Simulation summary

galena (PbS) in Fm-3m, Ru incorporated on the Pb sublattice (Ru_Pb) by r2SCAN+rVV10 → net atomic charge of Ru from Bader analysis, defect charge state +3 1.03 e, net atomic charge of Ru from Bader analysis, defect charge state +2 0.96 e, net atomic charge of Ru from Bader analysis, defect charge state +1 0.87 e, net atomic charge of Ru from Bader analysis, defect charge state 0 0.69 e
rhombohedral LaAlO3, Ru interstitial (Ru_i) by r2SCAN → net atomic charge of Ru from Bader analysis, defect charge state 0 0.31 e
monoclinic BiSbTe3 in P2/m, Ru interstitial (Ru_i), an ordered alloy by r2SCAN+rVV10 (remark: this charge state isn't settled) → net atomic charge of Ru from Bader analysis, defect charge state 0 -0.01 e